DFT results

Q: What does r2SCAN+rVV10 give for a thin-film Al₀.₆₇Sc₀.₃₃N(0001) capacitor (wurtzite phase, RuO₂-terminated SrRuO₃(001) electrodes, short-circuited) (8 cation planes thick, ordered alloy with zigzag chains of the rarer cation, cubic perovskite SrRuO3 strained to fit the film, single domain, at the interface that the polarization points toward) (remark: not checked against measurements; the electrode is strained by up to 6.2%; an electrode reconstructed; an interface reacted)?
A: The areal density of contacts from the film's Sc to the electrode's Sr is 2.4 per nm², the shortest length of contacts from the film's Sc to the electrode's Sr is 3.97 Å and the mean length of contacts from the film's Sc to the electrode's Sr is 4.17 Å.